Calculated properties

## a-In–Ga–Zn–O with cation ratio In:Ga:Zn = 2:1:2, In atom (bonded to 4 O and 1 H; to 5 O without the defect; 2.13 Å from the defect) at an O vacancy holding one H (charge +1; as H on metal; the missing O was bonded to 2 In and 1 Zn; nearest metals In at 2.0 Å, Zn at 2.1 Å, In at 2.1 Å, Zn at 2.9 Å and Ga at 3.6 Å)
r²SCAN results
remark: such values missed their lab check, which had only other elements; a learned potential made the glass; the sign means little, as η is near 1
¹¹⁵In C_Q: 221 MHz
EFG tensor asymmetry: 0.95

## rutile tin dioxide (P4<sub>2</sub>/mnm, No. 136), substitutional Re on the Sn site, total magnetic moment 2 μB for q = +1 and 3 μB for q = 0
r²SCAN results
remark: one charge would lose its carrier to a band
mass-weighted structural difference ΔQ = (Σ mi ΔR_i²)^½ between charge states +1 and 0: 1.21 amu^½ Å
maximum atomic displacement between charge states +1 and 0: 0.08 Å

## tantalum at the coincidence-lattice interface between Ru(0001) and the N-terminated (000-1) face of wurtzite-structure AlN, one solute atom per 0.76 nm², matched at 4:3 surface cells, rotated by 30°, AlN strained by 0.5% and 0.5%
RPBE results
remark: the same calculation in r2SCAN missed its lab check; an idealized interface, with no sites tried inside the AlN
Δ(2γ_int) per solute atom in the Rice-Wang model, solute on the Ru fracture surface (negative = embrittling): 0.95 eV

## beta-N4Si3, pair made of a vacant Si site and an interstitial H atom (Va_Si–H_i), net spin 0 μB at charge -1 and 1 μB at charge -2, in a metastable form at charge -1
DD-r2SCAN results
remark: a lower electronic state was found; one charge is never the lowest (negative U)
ε(-/2-) − Ev: 0.79 eV
Ec − ε(-/2-): 6.16 eV

## protolytic elimination of CH4 from Al(CH3)Cl2 + HCl to form AlCl3 in the gas phase
transition-state theory with Eckart tunneling on ωB97M-V//ωB97X-D3(BJ) results
remark: this method missed its lab check on rates
decadic logarithm of the reaction rate constant in cm³ per molecule per second at 100 °C in the high-pressure limit: -16.0
decadic logarithm of the reaction rate constant in cm³ per molecule per second at 200 °C in the high-pressure limit: -15.5
decadic logarithm of the reaction rate constant in cm³ per molecule per second at 300 °C in the high-pressure limit: -15.1
decadic logarithm of the reaction rate constant in cm³ per molecule per second at 400 °C in the high-pressure limit: -14.8

## surface-hydroxylated α-Al2O3(0001) with bridge-bonded OH at an areal density of 15.3 nm⁻², band of the bend of OH bonded to two Al and Hf (the higher in wavenumber of 2 such; 2 modes per cell) at the reacting site after the step O-H* + HfBr4 → O-HfBr3* + HBr, 1.4 nm² cell
r2SCAN+rVV10 results
remark: such values missed their lab check in r2SCAN+rVV10; the product may have lower forms
lower end of the band's harmonic frequency range: 1105 cm⁻¹
position of the band's highest-lying mode in the harmonic approximation: 1114 cm⁻¹

## a-In–Ga–Zn–O with cation ratio In:Ga:Zn = 3:1:2, In atom (bonded to 5 O; 2.84 Å from the defect) at interstitial H (charge -1; as H on metal; nearest metals Zn at 1.7 Å, In at 1.8 Å, In at 2.8 Å, In at 2.8 Å and Ga at 3.4 Å)
HSE06 on r2SCAN geometries results
remark: such values missed their lab check, which had only other elements; a learned potential made the glass; usually not the lowest form at this charge
¹¹⁵In C_Q: -358 MHz

## cubic BN, Li on the B site (LiB)
r2SCAN with HSE06 band edges + a polaron self-interaction correction results
remark: may be too deep; the host's gap may be too narrow
ε(-/2-) − Ev: 2.22 eV
Ec − ε(-/2-): 3.57 eV

## O6Pb2TiZr (R3m), Ir on the Ti site (IrTi)
HSE06 results
remark: spin-orbit coupling matters here, and is left out; less sure for a partly filled d or f shell; the host's gap is unsure
ε(-/5-) − Ev: 3.14 eV
Ec − ε(-/5-): 0.78 eV

## OH-terminated amorphous SiO2 (4.1 OH nm⁻²), band of the O-H stretch of hydrogen-bonded OH bonded to Si (the 2nd highest in wavenumber of 3 such; one mode per cell) at the reacting site after the step O-H* + SiMe3(NEt2) → O-SiMe2(NEt2)* + CH4, 1.5 nm² cell
PBEsol results
remark: not checked against measurements; one small patch, and a learned potential made the glass; the product may have lower forms
per-cell infrared absorption intensity for light polarized normal to the surface: 0.1 km/mol

## regular Al-O bond in the near-interface region of SiO2 on the polar surfaces of Al0.25Ga0.75N, 0.1 Å into the amorphous SiO2 from interface 1, the metal face, (0001), of Al0.25Ga0.75N against SiO2, total charge 0, reaction: Al-O + H2 → Al-H + H-O
RPBE results
remark: one path at one site in one model; not checked against measurements
reverse barrier: 0.04 eV

## a-In–Ga–Zn–O with cation ratio In:Ga:Zn = 3:2:1, O atom (bonded to 2 In and 1 Ga; 1.96 Å from the defect) at an O vacancy (charge +2; the missing O was bonded to 1 In and 2 Ga; nearest metals In at 2.3 Å, Ga at 2.3 Å, Ga at 2.4 Å, In at 2.9 Å and In at 3.4 Å)
HSE06 on r2SCAN geometries results
remark: such values missed their lab check; a learned potential made the glass; includes a lasting rearrangement of the glass; the sign means little, as η is near 1
¹⁷O NMR quadrupolar coupling parameter C_Q: 5.78 MHz

## gas-phase dissociative electron attachment e⁻ + NbF4(OiPr) → NbF4⁻ + OiPr
r2SCAN-D4//ωB97X-D3(BJ) results
remark: not checked against measurements
thermodynamic threshold (T = 0 K): 2.74 eV

## monoclinic HfO2 (P21/c), In on Hf's site next to Lu on Hf's site, net spin 0 μB at charge 0 and 1 μB at charge -1
DD-r2SCAN results
remark: one charge is never the lowest (negative U); the carrier changes its orbital on the way; one vibration describes it poorly; the host also self-traps holes; from an extrapolated curve; such barriers missed their lab check, and real ones can be far lower
activation barrier for capture of a hole at charge -1, Marcus model: 0.21 eV

## elementary step Si3H8* → SiH3SiHSiH3* + H* on the Si-terminated (10-12) surface of NbSi2 at a preadsorbed Si coverage of 13.7 nm⁻², 1.53 nm² cell
r2SCAN+rVV10//rev-vdW-DF2 results
remark: the same calculation in rev-vdW-DF2 missed its lab check on clean surfaces' barriers; the layer has a lower arrangement that the search missed
transition-state energy relative to the adsorbed reactant: 0.54 eV
reverse activation barrier from the separately adsorbed products: 1.72 eV
ETS relative to the gas-phase reactant: -0.01 eV

## gas-phase protonolysis TS for GeH4 + HN(CH3)2 → GeH3N(CH3)2 + H2, singlet path
ωB97X-D3(BJ) results
modulus of the imaginary frequency ω‡: 1305 cm⁻¹
germanium–hydrogen interatomic distance for the additional bond joining the reactants: 2.11 Å
Mayer bond order of the extra germanium–hydrogen bond connecting the two reactant fragments: 0.13
Hirshfeld charge of the first reactant fragment: -0.17 e

## monoclinic Ga2O3, pair made of Mg on the Ga site and Zn on the Ga site (MgGa–ZnGa), in its lowest form at each charge
DD-r2SCAN results
remark: the pair may not be bound; its two charges lie on unlike sites or axes; not checked against measurements
ε(-/2-) − Ev: 2.38 eV
∂(ε(-1/-2) − E_VBM)/∂P: -1 meV/GPa
pressure dependence of the (-1/-2) level depth below EC, d(EC − ET)/dP: 46 meV/GPa

## 4H-SiC (P63mc), Mg on Si's site next to interstitial C, on the quasi-cubic site of Si, net spin 1 μB at charge +1 and 0 μB at charge 0, in a metastable form at charge 0
HSE06 + one-dimensional multiphonon theory results
remark: it has rearranged away from the named sites; from an extrapolated curve; such values missed their lab check badly, and real capture can be far faster
σp (direct multiphonon, 300 K, q = 0): 6.8e-16 cm²
σp (direct multiphonon, 150 K, q = 0): 7.9e-16 cm²
σp (direct multiphonon, 450 K, q = 0): 6.7e-16 cm²
hole trapping coefficient at room temperature via direct multiphonon emission, trap charge state 0 prior to capture: 6.2e-09 cm³/s
apparent activation energy Eσ for hole capture at charge 0, from the cross-section near 300 K: 0.00 eV

## the reaction Rh(cod)(Cp)* → Rh(cyclo[CCHCHCHCH])(cod)* + H* on Rh(211) precovered with 1.1 (Cp) per nm², 1.78 nm² cell, cod: 1,5-cyclooctadiene
optB88-vdW//rev-vdW-DF2 results
remark: the same calculation in rev-vdW-DF2 missed its lab check on clean surfaces' barriers; an adsorbate's ring lies on the surface, and has nearly left its metal
transition-state energy relative to the adsorbed reactant: 0.66 eV

## Ir(111), with a quarter layer of O in fcc hollows (2×2), Cl atom (bonded to Ir of the surface) of reacted GaCl3 (split into Cl2Ga (on Ir) and Cl (on Ir)), coverage 0.98 per nm²
r2SCAN ΔSCF on r2SCAN+rVV10 geometries results
remark: its lab check passed, but had no case like this; other products may be lower
Cl 2p3/2 core-level binding energy relative to EF (calibrated against one experimental peak): 196.82 eV

## Co(CH3C(O)CC(CH3)O)(acac)* dissociation into Co(acac)* and CH3C(O)CC(CH3)O* on Co/Si-terminated CoSi2(110), acac: acetylacetonate
RPBE//rev-vdW-DF2 results
remark: this method puts whole depositions too far uphill; the surface itself rearranges
reaction energy at infinite separation of the adsorbed species: -1.68 eV

## ordered Hf0.5Zr0.5O2 (Pc), Ta on the Hf site (TaHf), polar orthorhombic phase, Hf and Zr in alternate (001) planes, charge -2, spin 1/2, about C1 symmetry, nucleus: Zr with 7 O at 2.04 to 2.25 Å, 3.4 Å from the atom with the most spin
PBEsol on HSE06 geometries results
remark: hardly checked against measurements for such a metal; this charge is never the stable one; the isotropic part lacks core polarization
anisotropic component (A∥ − A_iso)/2 of the ⁹¹Zr hyperfine tensor: 0.96 MHz

## polar orthorhombic (Pca21) HfO2 with In on 6.25% of the cation sites and compensating vacancies on 1.56% of the O sites, (001) film at -2% biaxial strain, one quasi-random Hf30In2O63 cell, uniform polarization reversal with the polar and spacer layers swapping roles
LDA results
remark: the same calculation in r2SCAN+rVV10 missed its lab check; real films switch at far lower fields
forward-switching intrinsic Ec, from the steepest gradient of the energy–polarization path: 15.1 MV/cm
Ec,int from the path's maximum slope, backward direction: 13.4 MV/cm

## the reaction NH3* + O* → NH2* + OH* on Si/Ti-terminated Ti5Si3(0001)
rev-vdW-DF2 results
remark: the program warned about an electronic state
N-H bond length in the transition state (breaking bond): 2.68 Å
length of the forming H-O bond in the transition state: 0.98 Å
absolute value of the transition-state imaginary frequency, frozen slab: 136 cm⁻¹
ZPE difference between transition state and initial state: -0.08 eV